Computed values

At the DFT (PBEsol) level, MgHg<sub>2</sub>SSe<sub>2</sub> [Immm] shows an average volume per atom of 21.5 A^3/atom.